optB88-vdW run on AsPbSbZn (Cc, monoclinic) finished: electronic density of states near the Fermi level (within about 0.2 eV) = 0.107 states/eV per atom
MACE-MPA-0 (machine-learned potential) run on GeHf₃Mg₂O₁₀ (Cm, monoclinic) finished: polycrystalline shear wave velocity = 3.062 km/s, Debye temperature from elastic constants = 433.2 K
r²SCAN+D3(BJ)-ATM run on CaLi₂Na₂P₂ (R3̄m, rhombohedral) finished: εs = 13.4
PBEsol run on AgWZn₂ (P4/mmm, tetragonal) finished: ΔEf = 0.11 eV per atom
PBEsol run on ordered Mg₀.₄Cd₀.₄Zn₀.₂S (Imm2, orthorhombic) finished: average electron effective mass = 0.19 m0
PET-MAD-S 1.6 (machine-learned potential) run on Mg4TeSe3 (Pm-3m) finished: energy relative to the composition-weighted average of MgSe and MgTe in their Fm3̄m forms = 46.81 meV atom⁻¹
HSE06 run on ordered Ga₀.₂₅Al₀.₇₅P₀.₇₅As₀.₂₅ (Pm, monoclinic) finished: lowest optical-branch frequency at the BZ center (negative for an imaginary mode) = 84.22 cm^-1
PBEsol run on Cu₂TaTi₃V₂ (Pmm2, orthorhombic) finished: ΔEf = -0.01 eV per atom
PBEsol+D3(BJ) run on Mg₅O₆Zn (Amm2, orthorhombic) finished: calculated VBM–CBM gap = 2.14 eV
vdW-DF-cx run on ZrGeO4 (Cmmm) finished: harmonic mean of the directional hole effective masses = 1.682 m0, Voigt–Reuss–Hill shear modulus = 97.86 GPa, Hill Young's modulus EH = 252.8 GPa, Poisson's ratio (Voigt–Reuss–Hill average) = 0.291, longitudinal wave speed cL in a polycrystal = 7.744 km/s
HISS run on CaPd₃Si₆Sr₂ (C2/m, monoclinic) finished: calculated VBM–CBM gap = 0.00 eV
r2SCAN run on AgCdCuS₂Se₂Sn (P1, triclinic) (remark: doubtful: the gap is so narrow that the bands may be inverted) finished: average electron effective mass = 0.06 m0
r2SCAN run on As₄Ti₃ (Pnma, orthorhombic) finished: ΔEf = -0.77 eV per atom
PBEsol run on LaRh2Zn4 (I4/mmm) finished: lowest optical-branch frequency at the BZ center (negative for an imaginary mode) = 71.86 cm^-1, e-ph resistivity at 300 K (I ∥ ab) = 25.13 μΩ-cm, phonon contribution to the c-axis resistivity at 300 K = 47.21 μΩ-cm, electron-phonon coupling strength λ = 0.443, electron mean free path at 300 K = 5.393 nm
LDA run on ordered Mg₀.₂₅Cd₀.₂₅Zn₀.₅Se₀.₅S₀.₅ (C2, monoclinic), (001) in-plane biaxial strain of -1.5% finished: volume per atom = 22.4 Å³/atom
PET-OMat-S (machine-learned potential) run on ordered In₀.₂₅Ga₀.₂₅Al₀.₅P₀.₅Sb₀.₅ (P2, monoclinic), (001) in-plane biaxial strain of -1.2% finished: volume per atom = 26.2 Å³/atom
HSE06 run on CdCuS₃Sc (Cm, monoclinic) finished: crystal density = 3.877 g/cc, average nearest-neighbour interatomic distance = 2.396 Å, a = 13.18 Å, b lattice parameter = 4.062 Å, length of lattice vector c = 5.589 Å, angle between the a and c axes of the conventional cell = 114.8 deg
vdW-DF2 run on Nb10GaGe (C2/m) finished: ΔEf = -0.06 eV per atom
LDA run on hexagonal close-packed Ni finished: electronic density of states near the Fermi level (within about 0.2 eV) = 1.975 states/eV per atom, average Fermi velocity = 2.013 10⁵ m/s, spin polarisation near the Fermi level = -82.13 %, largest atomic spin magnetic moment = 0.640 μB; vs lab value: Ni (fcc, Fm-3m): ordered moment = 0.6 μB (for Ni, 0 K, neutron diffraction)
r2SCAN run on PbSn (R3̄m, rhombohedral), uniaxial [11̄00] strain of -2% finished: volume per atom = 38.4 Å³/atom
HSE06 run on C₄Ru₃W (R3m, rhombohedral) finished: volume per atom = 11.4 Å³/atom
mTASK run on CsRbGaInO4 (P2/m) finished: average electron effective mass = 0.35 m0
SevenNet-0 (machine-learned potential) run on LaCoSi2 (Cmcm) finished: ΔEf = -0.76 eV per atom
MACE-MPA-0 (machine-learned potential) run on AlB₂ (P6/mmm, hexagonal), uniaxial [0001] strain of +0.5% finished: volume per atom = 8.4 Å³/atom
r2SCAN run on ordered InP₀.₄As₀.₆ (I4̄m2, tetragonal) finished: harmonic mean of the directional hole effective masses = 0.084 m0
r2SCAN run on Li3Ti3Ir3SnSi2 (Imm2) finished: crystal density = 9.087 g/cc, average nearest-neighbour interatomic distance = 2.550 Å, a = 4.276 Å, b lattice parameter = 12.85 Å, length of lattice vector c = 6.093 Å, average nearest-neighbor distance around Sn (CN = 8) = 2.707 Å
HISS run on Ge₄OS₇ (P1, triclinic) finished: calculated VBM–CBM gap = 3.64 eV
mBEEF run on BaCu₂Si (Pmmn, orthorhombic) finished: volume per atom = 21.0 Å³/atom
r2SCAN run on Na₂S₃Si (Cmc2₁, orthorhombic), constrained to the Ag₂SiS₃ lattice finished: εs = 5.5
PBEsol run on Ni₂PbTa (Fm3̄m, cubic) finished: crystal density = 14.09 g/cc, average nearest-neighbour interatomic distance = 2.685 Å, a = 6.200 Å, ⟨d⟩ from the Pb site to its 8 NNs = 2.685 Å
DD-r²SCANH run on TlTeS (P1), +2.25% biaxial strain in the (001) plane finished: calculated VBM–CBM gap = 1.68 eV
MACE-MPA-0 (machine-learned potential) run on AsBSi₂ (I4̄2d, tetragonal), (100) in-plane biaxial strain of +1% (remark: without LO-TO splitting) finished: top zone-centre optical mode = 415 cm^-1